Compound & Space group & Case & Method & E$_{vac}$ − E$_{VBM}$ [eV] \\
\hline
Al$_{2}$GeO$_{5}$ & Pnnm & (110) face & DFT-r2SCAN & 7.88 \\
SrMo$_{4}$Re$_{2}$Se$_{8}$ & P$\bar{1}$ & (1$\bar{1}$0) face & DFT-r2SCAN & 5.19 \\